Calculated properties

Calculations on orthorhombic TaVSe5 (space group Pmm2) with PBE (remark: doubtful: the gap is so narrow that the bands may be inverted) yield an effective mass of electrons of 0.74 m0.
With PBEsol, we obtain for YAlN2 (space group R-3m) (remark: doubtful: the gap is so narrow that the bands may be inverted) an effective mass of electrons of 0.27 m0.
Calculations on ScGe2NbO6 (space group Amm2) with PBE yield an effective mass of electrons of 1.10 m0.
Calculations on SrO (space group Fm-3m) (on the lattice of BaO) with r2SCAN yield an effective mass of electrons of 0.33 m0. As measured, unstrained SrO (phase not stated) has an electron mass of 0.54 m_e (600 to 700 K, Hall mobility).
With PBEsol, we obtain for rhombohedral Cs6OBr4 (space group R-3c) (-1.5% equibiaxial strain in (10-10)) an effective mass of electrons of 0.35 m0.
Calculations on orthorhombic Nb2O5 (space group Pbam) (-0.5% uniaxial strain parallel to [010]) with r2SCAN (remark: doubtful) yield an effective mass of electrons of 1.06 m0. In experiments on Nb2O5 (α), the electron mass is 4 m_e (oxygen-deficient, n-type, Seebeck effect).
With PBEsol, we obtain for InB2N2Sb (space group Cm) (remark: doubtful: the gap is so narrow that the bands may be inverted) an effective mass of electrons of 0.17 m0.
Calculations on tetragonal Ca2TiZrO6 (space group P4/mcc) with PBEsol (remark: doubtful) yield an effective mass of electrons of 1.07 m0.
Calculations on rhombohedral NaLiNb2O6 (space group R3) with GLLB-SC yield an effective mass of electrons of 1.38 m0.
Calculations on monoclinic Mg4ZrSnO8 (space group P2/m) (biaxially strained by +4.5% in the (001) plane, cell otherwise fixed) with PBEsol yield an effective mass of electrons of 0.37 m0.
With PBE, we obtain for orthorhombic CsBaBr3 (space group Pnma) an effective mass of electrons of 0.38 m0.
Calculations on monoclinic MgSn5O6 (space group Cm) with r2SCAN (remark: doubtful) yield an effective mass of electrons of 0.37 m0.